Computed values

DFT (r2SCAN) gives LaCu<sub>3</sub> (space group #63) a computed band gap of 0.00 eV.
DFT (r2SCAN) gives Ti7MoN8 (space group Fm-3m) an elongation of the equilibrium shape of 1, a flatness of the equilibrium shape of 1, a mean surface energy of the equilibrium shape of 1.42 J/m² and a formation energy of a 5 nm particle of -1.613 eV per atom.
DFT (r2SCAN) gives the (31-1) surface of CoAl3 (space group C2/m) (no spin) a surface energy of 1.67 J/m².
DFT (r2SCAN) gives the (111) surface of ceria (CeO<sub>2</sub>) an adsorption energy of H on an anion of -0.84 eV.
hybrid DFT (HSE06) gives fergusonite LuNbO4 (space group C2/c) a computed band gap of 5.30 eV.
DFT (r2SCAN) gives the (013) surface of Co<sub>2</sub>Ge (dicobalt germanide) (space group #62) a surface energy of 1.40 J/m².
hybrid DFT (HSE06) predicts that SrTaOF<sub>5</sub> (space group #59) has a computed least direct gap of 6.16 eV and a computed band gap with spin-orbit coupling of 6.07 eV.
DFT (r2SCAN) gives SrLa<sub>2</sub>O<sub>4</sub> (space group #63) a net magnetic moment of 0.00 μB per atom.
r2SCAN+rVV10 predicts that Bi<sub>2</sub>OSe<sub>2</sub> (space group #129) has a density of 8.22 g/cm³, an energy above competing phases of 31 meV/atom and a cohesive energy of 3.39 eV/atom.
DFT (r2SCAN) predicts that B2 MgAg (space group Pm-3m) has a bulk modulus of 71 GPa. In experiments on MgAg (Pm-3m), the bulk modulus is 66.2 GPa (beta', single crystal, 250 K, from single-crystal elastic constants).
derived from HSE06, and from the study of self-trapping (r2SCAN, with the carrier's self-interaction removed), with any spin-orbit correction predicts that Dy<sub>10</sub>TiSi<sub>9</sub>O<sub>34</sub> (space group #8) (remark: 4f levels left out) has a computed band gap, with any spin-orbit shift, less the depth of the self-trapped hole's level of 1.66 eV.
DFT (r2SCAN) predicts that CrB-type YSi (space group Cmcm) has a bulk modulus of 93 GPa.